monoclinic CsBaCuBr4 [P2_1/m, monoclinic] | r2SCAN+rVV10 | distance to the next valence band 0.00 eV